Simulation summary

Calculations on a (001)-oriented surface of tetragonal C1 Sb2 Ti4 (I4/mmm) (film 7.0 angstroms in thickness) with DFT-HSE06 yield a calculated band gap of 0.0 eV. Calculations on a two-dimensional structure of monoclinic Br1 Rh1 Te1 (C2/m) (thickness 1 layer) with HISS+SOC yield a calculated band gap of 2.5 eV.